compound & theory & remark & result \\
\hline
Σ61 (11 1 0)[001] symmetric tilt grain boundary in bcc W & GGA-PBEsol & the same calculation in r2SCAN missed its lab check & grain boundary energy 1.729 J/m² \\
Σ31 (651)[-111] symmetric tilt grain boundary in fcc Cu & GGA-PBEsol & the same calculation in r2SCAN missed its lab check & grain boundary energy 0.825 J/m² \\
asymmetric Σ9[1-10](552)/(-1-12) tilt GB of an fcc Ir bicrystal & RPBE & the same calculation in r2SCAN missed its lab check & grain boundary energy 1.321 J/m² \\
Σ7 (321)[-111] symmetric tilt grain boundary in fcc Rh & r²SCAN & this method missed its lab check & grain boundary energy 1.348 J/m²; excess volume per area 0.25 Å \\
Σ77 (645)[11-2] symmetric tilt grain boundary in bcc Mo & RPBE & the same calculation in r2SCAN missed its lab check & grain boundary energy 1.854 J/m² \\